Computed values

formula  space group  method  remark  result  measured
Co3O(SeO4)(OH)4  P1  r²SCAN+U  -  formation energy per atom -1.04 eV atom⁻¹  -
Ga3Al2As5  C2  HSE06 hybrid DFT  -  calculated Eg 1.97 eV  Al0.40Ga0.60As (alloy, F-43m): band gap = 1.92 eV (film, 296 K, band-edge photoluminescence peak energy, composition by AES)
TlCuTe  P4/nmm  DFT (PBE)  -  formation energy per atom -0.13 eV atom⁻¹  -
K4V13O8F14  Cmmm  r²SCAN+U  -  mean atomic volume 12.6 Å³/atom  -
Na2PdSe2  Immm  r²SCAN+rVV10  -  ρ 4.72 g cm⁻³; formation energy with respect to competing phases 13 meV/atom; E_coh 3.34 eV atom⁻¹  -
Mn2Sc2O7  Fd-3m  r²SCAN+U  -  K0 225 GPa  -
Cr2ZrWO8  P2  r2SCAN meta-GGA  -  ρ 6.49 g cm⁻³; formation energy with respect to competing phases 51 meV/atom; E_coh 6.29 eV atom⁻¹  -
RbAuS  Cmcm  rev-vdW-DF2  -  ρ 5.87 g cm⁻³; formation energy with respect to competing phases -27 meV/atom  -
U3Co2Ge7  Cmmm  r2SCAN meta-GGA  -  largest atomic magnetic moment 2.40 μB; μ0M 0.00 T; magnitude of the spin polarisation P at the Fermi energy 0.0 %; energy advantage of parallel spin alignment over the best alternative arrangement -45 meV per magnetic atom  -
Bi2O2S  Pnma  HSE06 hybrid DFT  -  calculated minimum direct band gap 1.95 eV  -
ErMo2Al3Si  Fmm2  r2SCAN meta-GGA  4f moments left out  magnetization M 0.00 Bohr magnetons per atom  -
Ag5Cl7  I4/mmm  HSE06 hybrid DFT  -  calculated minimum direct band gap 0.43 eV; ρ 4.17 g cm⁻³; formation energy with respect to competing phases 60 meV/atom  -
Ba2TiO4  C2/m  r2SCAN meta-GGA  -  ρ 5.18 g cm⁻³; formation energy with respect to competing phases 11 meV/atom; E_coh 6.15 eV atom⁻¹  Ba2TiO4 (P21/c): density = 5.3 g/cm³ (pycnometric)
Ba4AlSbO8  Cmmm  r2SCAN meta-GGA  -  ρ 6.38 g cm⁻³; formation energy with respect to competing phases -3 meV/atom; E_coh 5.42 eV atom⁻¹  -
CsC8P  C2/m  r²SCAN+rVV10  -  ρ 2.49 g cm⁻³; formation energy with respect to competing phases 97 meV/atom; E_coh 6.63 eV atom⁻¹  -
KCdInSb2  I-4m2  r²SCAN+rVV10  -  mean atomic volume 32.1 Å³/atom  -
SrGeO3  P212121  DFT (PBE)  -  magnetization M 0.00 Bohr magnetons per atom  -
MnFe2F6  P42/mnm  r²SCAN+U  -  largest altermagnetic splitting between spin-up and spin-down bands 0.37 eV; avg. altermagnetic splitting ΔE_avg 0.046 eV; energy by which the lowest altermagnetic ordering is favored over its best non-AM competitor 7.1 meV per magnetic atom  -
TaSbO4F2  Ima2  r2SCAN meta-GGA  -  magnetization M 0.00 Bohr magnetons per atom  -
SiF4  I-43m  HSE06 hybrid DFT  -  calculated minimum direct band gap 10.73 eV  -
IrTe6I3  R-3c  r²SCAN+D4  -  mean atomic volume 35.0 Å³/atom  -
CrF2  P21/c  r²SCANh  -  magnetization M 0.00 Bohr magnetons per atom  -
ThOF2  P21/m  HSE06 hybrid DFT  -  calculated Eg 7.16 eV  -
Pb2Bi4Sb2Te11  R-3m  r2SCAN meta-GGA  -  formation energy per atom -0.28 eV atom⁻¹  -
Cs6FeMo2O10  P1  r²SCAN+U  -  formation energy per atom -1.98 eV atom⁻¹  -
SiIF5  Cm  r²SCAN+rVV10  -  mean atomic volume 18.3 Å³/atom  -
LiIrS2  P-3m1  r2SCAN meta-GGA  -  ρ 6.87 g cm⁻³; formation energy with respect to competing phases -7 meV/atom  -
CaAs  P-62m  r2SCAN meta-GGA  -  G 32 GPa; tensile modulus 80 GPa  -
HfF  R-3m  r²SCAN+rVV10  -  formation energy per atom -2.44 eV atom⁻¹  -
Gd3SbO7  Cmcm  r2SCAN meta-GGA  -  formation energy per atom -3.16 eV atom⁻¹  -
YbMnB4  Cmmm  r2SCAN meta-GGA  -  K0 186 GPa  -
Ca2Ni3F15  R3  r²SCAN+U  the magnetic order is undecided  largest atomic magnetic moment 2.16 μB; μ0M 0.14 T; energy advantage of parallel spin alignment over the best alternative arrangement 0.0 meV per magnetic atom  -